| crystal | symmetry | system | theory | remark | net magnetization [μ_B/atom] |
|---|---|---|---|---|---|
| VSnS2Se2 | P-3m1 | on the lattice of VPtS2Se2 | WC | - | 0.21 |
| FeIr3 | Pm-3m | - | WC | not the ground state | 0.72 |
| AsCNi8 | P4/mmm | - | r²SCAN | - | 0.21 |
| CoMnNi6 | C2/m | +0.5% biaxial strain in the (001) plane | GGA-PBEsol | - | 1.09 |